First-principles data

r2SCAN on HSE06 geometries gives F on O's site next to Y on Al's site in alpha-Al2O3 (space group R-3c) (charge 0, spin 1/2, about C1 symmetry, nucleus: Y with 6 O at 2.08 to 2.97 Å and 1 F at 2.12 Å, part of the defect and with the most spin) (remark: hardly checked against measurements for such a metal; this charge is never the stable one; the orbital term is left out, and may be large; the isotropic part lacks core polarization) a ⁸⁹Y Fermi contact coupling a_iso of -46.5 MHz and a ⁸⁹Y dipolar hyperfine coupling constant T (A∥ = A_iso + 2T) of -6.20 MHz.

RPBE + transition-state theory with r2SCAN vibrations predicts that Al6Re (space group Cmcm, #63) (0.2 at.% excess Al) (remark: the same calculation in r2SCAN missed its lab check on diffusion in compounds; a lower path may exist) has an Ea(Al, ∥ c, 300 °C) for net transport, non-tracer of 1.61 eV, a log₁₀(Dc / cm² s⁻¹) for net Al transport at 100 °C (non-tracer) of -23.4, a log₁₀(Dc / cm² s⁻¹) for net Al transport at 300 °C (non-tracer) of -15.9 and a log₁₀(Dc / cm² s⁻¹) for net Al transport at 400 °C (non-tracer) of -13.8.

r2SCAN on HSE06 geometries gives a nearest-neighbor Mg_Ga–In_Ga pair in monoclinic Ga2O3 (charge +1, spin 1, on the Ga site with 6 O at a mean 2.00 Å and the Ga site with 6 O at a mean 2.00 Å, about C1 symmetry, nucleus: O with 2 Ga at 1.91 to 2.10 Å and 1 Mg at 2.12 Å, 3.17 Å from the atom with the most spin) a CQ(¹⁷O) of -11.5 MHz and a spin-up minus spin-down electron count in the atom's Voronoi cell of 0.750 electrons.

DD-RSH-CAM gives the W_Ti defect in rhombohedral BaTiO3 (space group R3m, #160) an emission bandwidth at 300 K for hole capture by a center of charge +1 of 0.79 eV.

r2SCAN+rVV10 predicts that a cluster of 4 Nb atoms on the bare monoclinic HfO2(-111) surface (lowest form found, unreacted with the surface) (remark: this method missed its lab check; rests on an intact structure that is metastable against reacting with the surface) has a binding energy per atom relative to isolated adatoms (positive = bound) of 1.97 eV and a detachment energy of one atom to an isolated adatom of 2.57 eV.

PBEsol on r2SCAN+rVV10 geometries gives a free-standing (001) slab of antipolar orthorhombic (Pbca) HfO2 with 6 cation layers (indexed on a 10.0 × 5.2 × 5.0 Å cell, bare, doped with 2 Y for Hf and 1 O vacancy per 52 Å² cell, dopants in the outermost cation layer) (remark: not checked against measurements) an energy to dissolve bixbyite Y2O3 in the host and precipitate monoclinic HfO2 of -0.258 eV per Y and a vacuum-level offset of the doped film minus that of the undoped film (dopant-side face relative to the opposite face) of -1.26 eV.

LAK on r2SCAN geometries predicts that a Ga atom (bonded to 4 O; 2.93 Å from the defect) at an O vacancy holding two H (charge 0; as two H on metals; the missing O was bonded to 4 In; nearest metals In at 2.2 Å, In at 2.2 Å, In at 2.3 Å, In at 2.4 Å and Ga at 3.7 Å) in amorphous indium-gallium oxide (2:1 In:Ga) (remark: such values missed their lab check; a learned potential made the glass) has a gallium-71 quadrupolar coupling C_Q of 21.4 MHz.

CCSD(T)//ωB97X-D3(BJ) gives the gas-phase dissociative electron attachment e⁻ + SiF3(OSiMe3) → SiF3 + OSiMe3⁻ (remark: not checked against measurements) a thermochemical threshold Eth(0 K) of 3.34 eV.

r2SCAN+rVV10//rev-vdW-DF2 gives the reaction Ti(cyclo[CCHCHCHCH])* → Ti* + cyclo[CCHCHCHCH]* on Al-terminated γ-TiAl(110) precovered with 15.3 Al per nm² (1.37 nm² cell) (remark: the same calculation in rev-vdW-DF2 missed its lab check on clean surfaces' barriers; the energy of spin polarization is rev-vdW-DF2's; the barrier may be far too high, as the path may not begin at the reactant's lowest pose; only an estimate, as no saddle converged; the slab's lower magnetic state isn't used) an Ea,rev (from separately adsorbed products) of 0.22 eV.

LAK on r2SCAN geometries gives an In atom (bonded to 5 O at 2.10 to 2.35 Å) in amorphous multicomponent oxide with In, Ga and Zn cations in a mole ratio of 5:1:6 (defect-free, quenched sample 7) (remark: such values missed their lab check, which had only other elements; a learned potential made the glass) a C_Q(¹¹⁵In) of -216 MHz.

r2SCAN ΔSCF on r2SCAN+rVV10 geometries predicts that a C atom (bonded to 3 H and N) of intact adsorbed HNEtMe on clean Mo(110) surface (coverage 0.89 per nm²) (remark: not checked against measurements) has a core-level C 1s binding-energy shift (relative to C bonded to 3 H and N in gaseous HNEtMe, after adding the adsorbate-free surface's work function) of -0.82 eV, an initial-state part of the C 1s shift (relative to C bonded to 3 H and N in gaseous HNEtMe, after adding the adsorbate-free surface's work function) of 1.65 eV and a final-state (screening) part of the C 1s shift (relative to C bonded to 3 H and N in gaseous HNEtMe, after adding the adsorbate-free surface's work function) of -2.47 eV.

rev-vdW-DF2//r2SCAN+rVV10 gives the etch step (*N)2(*NH)Si(NH2) + HF(g) + NH3(g) → (*N)(*NH)SiF(NH2) + *NH + NH3(g) (HF breaking the Si-N back bond (to *N), with NH3 as the proton's relay) on a-Si3N4 surface model with 4.3 NH2 sites and 4.3 NH sites per nm² (at the Si that starts bonded to N at 1.71, N at 1.71, N at 1.81 and N at 1.85 Å, whose 1.81 Å bond breaks, 1.16 nm² cell) (remark: r2SCAN+rVV10 missed its lab check on barriers; a lower path may exist; a proton is already shared or passed in the adsorbed state; its edge-sharing tetrahedra may be unusually reactive; one patch of a glass that a learned potential made; one site of one small amorphous model; the surface is metastable, as it has a lower form) an energy barrier from the adsorbed reactants to the transition state of 2.08 eV.

PBEsol on HSE06 geometries gives Be on Si's site next to Ti on Si's site in 4H-SiC (space group P63mc) (4H polytype, charge -1, spin 1/2, on the hexagonal site of Si and the quasi-cubic site of Si, about C1 symmetry, nucleus: Ti with 4 C at 1.95 to 2.06 Å, part of the defect, 4.42 Å from the atom with the most spin) (remark: not checked against measurements) a nuclear quadrupole coupling constant CQ of ⁴⁷Ti of 22.3 MHz.

DFT (PBEsol) gives a free-standing 0.46 nm diameter [110] nanowire of Ni (space group Fm-3m, #225) (4 atoms per repeat) an electronic density of states at the Fermi energy, N(EF) of 2.70 states/(eV atom).

hybrid DFT (HSE06) predicts that a nearest-neighbor La_Hf–Al_Si pair in hafnon (HfSiO4) (charge -1, spin 1/2, about C1 symmetry, nucleus: Si with 4 O at 1.62 to 1.64 Å, 2.95 Å from the atom with the most spin) (remark: the isotropic part lacks core polarization) has a Si-29 contact hyperfine constant of 6.25 MHz and an A_dip(²⁹Si) (A∥ = A_iso + 2A_dip) of -0.48 MHz.

LAK on r2SCAN geometries gives a Ga atom (bonded to 4 O; 3.73 Å from the defect) at an O vacancy (charge 0; the missing O was bonded to 1 In and 2 Ga; nearest metals Ga at 1.5 Å, In at 1.9 Å, Ga at 2.4 Å, Ga at 3.3 Å and Ga at 3.7 Å) in amorphous multicomponent oxide with In, Ga and Zn cations in a mole ratio of 2:3:1 (remark: such values missed their lab check; a learned potential made the glass) a gallium-71 quadrupolar coupling C_Q of 16.6 MHz.

ωB97M-V/SMD//B3LYP-D4 gives OH⁻-induced splitting of SiF3-OSiH3 (SiO2 model cluster) at its Si–O bond under aqueous conditions (4 further explicit waters, etchant at 1 mol/L, associative path) (remark: this method missed its lab check) a complexation free energy at 25 °C (reactant complex minus separated reactants) of 30.3 kJ/mol, a Gibbs free energy of the first intermediate (adduct) relative to the separated reactants at 25 °C of -82.7 kJ/mol, a Gibbs energy at 25 °C of the second transition state, where the silicon–oxygen bond forms, referenced to infinitely separated reactants of -51.3 kJ/mol, a Gibbs free energy of the second intermediate (adduct) relative to the separated reactants at 25 °C of -53.8 kJ/mol, an Int3 adduct free energy vs. free reactants (25 °C) of -16.9 kJ/mol and a relative Gibbs energy of intermediate 4 (adduct, 25 °C, separated reactants taken as zero) of -35.5 kJ/mol.

r2SCAN+rVV10 predicts that wurtzite GaN co-doped with Ca (16.7% of cation sites) and Zr (16.7% of cation sites) ((0001) film at 0% biaxial strain, one quasi-random Ga32Ca8Zr8N48 cell, uniform polarization reversal through the layered hexagonal structure) (remark: not checked against measurements) has a ferroelectric switching barrier of 328.2 meV per formula unit, a ΔE between final and initial polarization states, E_final − E_initial, with dopants kept on their original sites of -3.9 meV per formula unit and a c-axis spontaneous polarization, half the polarization change on switching of 113.0 μC/cm2.

DFT (r2SCAN) gives a Ga atom (bonded to 5 O; 3.45 Å from the defect) at interstitial H (charge +1; as a hydroxyl; nearest metals Zn at 2.5 Å, Ga at 2.7 Å, In at 2.8 Å, Zn at 3.0 Å and Zn at 3.1 Å) in amorphous multicomponent oxide with In, Ga and Zn cations in a mole ratio of 1:3:6 (remark: such values missed their lab check; a learned potential made the glass) a gallium-71 quadrupolar coupling C_Q of -7.7 MHz and an electric field gradient asymmetry parameter of 0.36.

PBEsol on HSE06 geometries predicts that a nearest-neighbor Y_Zr–Cl_O pair in monoclinic ZrO2 (charge -1, spin 1/2, on the O site with 3 Zr at a mean 2.09 Å, about C1 symmetry, nucleus: Cl with 2 Zr at 2.44 to 2.46 Å, 3 O at 2.62 to 2.75 Å and 1 Y at 2.67 Å, part of the defect, 2.46 Å from the atom with the most spin) (remark: the isotropic part lacks core polarization; in a test radical the isotropic part was over 25% off the all-electron value) has an isotropic part of the ³⁵Cl hyperfine interaction of -1.88 MHz and a ³⁵Cl dipolar hyperfine constant T (A∥ = a_iso + 2T) of -0.35 MHz.

r2SCAN with semicore states gives a Ga atom (bonded to 4 O at 1.80 to 1.88 Å) in amorphous Ga-Zn oxide (Ga:Zn = 2:1) (defect-free, quenched sample 5) (remark: such values missed their lab check; a learned potential made the glass) a gallium-71 quadrupolar coupling C_Q of -17.4 MHz.

optB88-vdW//rev-vdW-DF2 predicts that the reaction SiHCl3* → SiHCl2* + Cl* on Si-terminated TaSi2(10-12) precovered with 17.7 Ta per nm² (1.53 nm² cell) (remark: the same calculation in rev-vdW-DF2 missed its lab check on clean surfaces' barriers; an adsorbed state may be short-lived; it may split as it lands; the layer has a lower arrangement that the search missed; the saddle is mainly another motion than the bond's breaking; further bonds break past the saddle) has an activation energy from the adsorbed reactant of 0.04 eV.

r2SCAN+rVV10//rev-vdW-DF2 gives the reaction Ir(CH2CHCH2)(CO)3* → Ir(CH2CHCH)(CO)3* + H* on Ir(211) precovered with 7.7 NH per nm² (1.82 nm² cell) (remark: the same calculation in rev-vdW-DF2 missed its lab check on clean surfaces' barriers; the barrier may be far too high, as the path may not begin at the reactant's lowest pose; the barrier may be far too high, as the top wasn't joined to the reactant; no saddle, as the path falls straight to the products; further bonds break past the saddle) an energy of the highest point on the proposed path relative to the gas-phase reactant of -2.72 eV.

PBEsol (partly with r2SCAN force constants) + T-matrix and Boltzmann transport predicts that the H_i defect in zinc blende ZnSe (space group F-43m, #216) (charge +1, no free-carrier scattering) (remark: the same calculation in r2SCAN missed its lab check on dopants that give free carriers; the defect's scattering is probably a little low; rough, as an atom is too loosely held to be harmonic) has a lattice thermal conductivity (LTC) with 1 × 10^17 defects/cm^3 at T = 300 K of 18.1 W/(m K), a κL at 300 K with 1 × 10¹⁸ defects/cm³ of 17.8 W/(m K), a lattice heat conductivity for 1 × 10¹⁹ defects per cubic centimeter at 300 K of 15.5 W/(m K), a phonon thermal conductivity at 300 K and a defect density of 1 × 10²⁰ cm⁻³ of 9.82 W/(m K) and a phonon thermal conductivity at 300 K and a defect density of 1 × 10²¹ cm⁻³ of 3.94 W/(m K).